otherwise H-covered Si(001)-2×1, band of the symmetric Ge-H stretch of GeH3 bonded to Ge (2 modes per cell) at the reacting site after the step Ge2H6(g) → GeH3* + GeH3* (at neighbouring atoms of two dimers in one row (bare Ge and bare Ge)), 2.4 nm² cell / r2SCAN+rVV10 (remark: the product may have lower forms) / harmonic wavenumber of the band's lowest mode 2117 cm-1 / harmonic wavenumber of the band's highest mode 2124 cm-1
SiO₂(101) (α-cristobalite, 4.9 single silanols/nm²), band of the torsion of OH bonded to Si (2 modes per cell) at the reacting site before the step Hf-O-H* + SiCl4 → Hf-O-SiCl3* + HCl (earlier: HfCl4 binds at O-H and loses Cl as HCl, then H2O replaces the grafted group's Cl with OH, releasing HCl (three times)), cell area 1.6 nm² / r2SCAN+rVV10 (remark: such values missed their lab check in r2SCAN+rVV10) / harmonic wavenumber of the band's lowest mode 813 cm-1 / harmonic wavenumber of the band's highest mode 839 cm-1 / harmonic wavenumber (as seen by a field normal to the surface) 815 cm-1 / harmonic wavenumber (as seen by a field parallel to the surface) 830 cm-1
bare (0001) surface of β-Si₃N₄, band of the rock of CH3 bonded to C (mixed with the C-C stretch of CH3 bonded to C; the 3rd highest in wavenumber of 4 such; 5 modes per cell) at the reacting site after the step Hf(NEtMe)4 → Hf(NEtMe)3* + NEtMe*, cell area 1.5 nm² / r2SCAN+rVV10 (remark: such values missed their lab check in r2SCAN+rVV10; the product may have lower forms) / harmonic wavenumber of the band's lowest mode 1005 cm-1 / harmonic wavenumber of the band's highest mode 1070 cm-1 / harmonic wavenumber (as seen by a field normal to the surface) 1014 cm-1 / harmonic wavenumber (as seen by a field parallel to the surface) 1037 cm-1